DFT results

According to SCAN, BaAl2Ge2O8 (P-3) has a me* of 0.45 m_0.
At the r²SCAN+D3(BJ) level, CsK2LiCl4 (Cmmm, orthorhombic) shows a me* of 0.47 m_0.
At the LDA level, RbKO (F-43m, cubic) shows a me* of 0.36 m_0.
According to r²SCAN, Rb4HFBr2 (P2/m, monoclinic) has a me* of 0.97 m_0.
At the PBEsol level, BeCd5S4Se2 (Cm, monoclinic) shows a me* of 0.13 m_0.
At the PBEsol level, NaBiTi2O6 (Imm2, orthorhombic) (remark: doubtful) shows a me* of 0.91 m_0.
According to PBEsol, SrCaHgF6 (Imm2, orthorhombic) has a me* of 0.68 m_0.
According to rVV10, NaCa4B3N6 (Im-3m, cubic) has a me* of 0.40 m_0.
At the rev-vdW-DF2 level, Sr2SnS3 (C2/c, monoclinic) shows a me* of 0.61 m_0.
According to r²SCAN, Lu2Ge2O7 (C2/m, monoclinic) has a me* of 0.41 m_0.
According to PBEsol, PbAl2Si2O8 (P-3, trigonal) has a me* of 0.61 m_0.
At the TASK level, Rb2AuCuSe2 (C2/m) shows a me* of 0.44 m_0.